Calculated properties

Calculations on a surface Al atom (bonded to 3 O, and to N of the adsorbate; 0.7 Å below the adsorbate-free surface's top heavy atom) beside intact adsorbed NH on Al2O3 (amorphous, 7.2 surface OH per nm²) (θ = 0.90 nm⁻²) with HSE06 ΔSCF on r2SCAN+rVV10 geometries (remark: one small patch, and a learned potential made the glass; the surface is metastable, as it has a lower form; at best metastable, as a reacted form is lower; a bond of the surface opens) yield a core-level Al 2p3/2 binding-energy shift (relative to the substrate's own line) of 0.08 eV.
With HSE06 ΔSCF on r2SCAN+rVV10 geometries, we obtain for an Al atom (in C4H10Al; bonded to 2 C, and to 2 O of the surface) of the adsorbed product of the step O-H* + AlEt3 → O-AlEt2* + C2H6 on HfO2 (amorphous, 6.7 surface OH per nm²) (θ = 0.84 nm⁻²) (remark: not checked against measurements; one small patch, and a learned potential made the glass; the product may have lower forms) a core-level Al 2p3/2 binding-energy shift (relative to Al bonded to 3 C in gaseous AlEt3) of -1.89 eV.
Calculations on a surface Al atom (bonded to 6 Ni and 2 Al, and to O of the adsorbate; 0.2 Å above the adsorbate-free surface's top heavy atom) beside intact adsorbed MeOH on bare NiAl(110) surface (θ = 1.08 nm⁻²) with RPBE ΔSCF on r2SCAN+rVV10 geometries (remark: its lab check passed, but had no case like this) yield a core-level Al 2p3/2 binding-energy shift (relative to the substrate's own line) of 0.41 eV.
With RPBE ΔSCF on r2SCAN+rVV10 geometries, we obtain for an Al atom (bonded to 2 C and Cl, and to 3 Ru of the surface) of intact adsorbed AlMe2Cl on bare Ru(0001) slab (θ = 0.99 nm⁻²) (remark: not checked against measurements; at best metastable, as a reacted form is lower) a core-level Al 2p3/2 binding-energy shift (relative to Al bonded to 2 C and Cl in gaseous AlMe2Cl, after adding the adsorbate-free surface's work function) of -2.59 eV.
Calculations on a surface Al atom (bonded to 3 N; 0.2 Å below the surface's top heavy atom; one of 6 alike) of bare AlN(10-10) surface with PBEsol ΔSCF on r2SCAN+rVV10 geometries (remark: its lab check passed, but had no case like this) yield a core-level Al 2p3/2 binding-energy shift (relative to the substrate's own line) of 0.76 eV.
With HSE06 ΔSCF on r2SCAN+rVV10 geometries, we obtain for an Al atom (bonded to 3 C, and to O of the surface) of intact adsorbed AlMe3 on bare MgO(100) surface (θ = 0.71 nm⁻²) (remark: not checked against measurements) a core-level Al 2p3/2 binding-energy shift (relative to Al bonded to 3 C in gaseous AlMe3) of -2.55 eV.
With RPBE ΔSCF on r2SCAN+rVV10 geometries, we obtain for a surface Al atom (bonded to 6 Ru and 4 Al, and to 2 C and Ru of the adsorbate; 0.1 Å below the adsorbate-free surface's top heavy atom) beside reacted tricarbonyl(2,3-dimethylbutadiene)ruthenium (split into C8H10O2Ru (on Al and Ru) and CO (on Ru)) on bare RuAl(110) surface (θ = 1.00 nm⁻²) (remark: its lab check passed, but had no case like this; other products may be lower) a core-level Al 2p3/2 binding-energy shift (relative to the substrate's own line) of 0.61 eV.
With PBEsol ΔSCF on r2SCAN+rVV10 geometries, we obtain for an Al atom (in C4H10Al; bonded to 2 C, and to 2 O of the surface) of reacted AlEt3 (split into C4H10Al (on O) and C2H5 (on Ga)) on amorphous InGaZnO4 with 6.9 OH per nm² (coverage 0.86 per nm²) (remark: not checked against measurements; one small patch, and a learned potential made the glass; the surface is metastable, as it has a lower form; other products may be lower) a core-level Al 2p3/2 binding-energy shift (relative to Al bonded to 3 C in gaseous AlEt3) of -1.17 eV.
Calculations on an Al atom (in C4H10Al; bonded to 2 C, and to 3 Co of the surface) of reacted AlEt3 (split into C4H10Al (on Co) and C2H5 (on Co)) on bare Co(0001) slab (θ = 1.19 nm⁻²) with PBEsol ΔSCF on r2SCAN+rVV10 geometries (remark: not checked against measurements; other products may be lower) yield a core-level Al 2p3/2 binding-energy shift (relative to Al bonded to 3 C in gaseous AlEt3, after adding the adsorbate-free surface's work function) of -1.58 eV.
With HSE06 ΔSCF on r2SCAN+rVV10 geometries, we obtain for an Al atom (in C4H10Al; bonded to 2 C, and to O of the surface) of reacted AlEt3 (split into C4H10Al (on O) and C2H5 (on Si)) on dried a-SiO2 with strained, exposed Si atoms and 1.4 free OH groups per nm² (θ = 0.69 nm⁻²) (remark: not checked against measurements; one small patch, and a learned potential made the glass; the surface is metastable, as it has a lower form; other products may be lower) a core-level Al 2p3/2 binding-energy shift (relative to Al bonded to 3 C in gaseous AlEt3) of 0.50 eV.